Formula; Method; d(ad–O), shortest, most stable site [Å]; Perpendicular height over the clean surface's highest atom, in the most favorable site [Å]; Bader charge in the most favourable adsorption site [e]; Absolute Hirshfeld spin moment of the adatom at its most stable site [μ_B]
single Rh adatom on clean MgO(100); r²SCAN+rVV10; 2.04; 2.03; -0.23; 1.05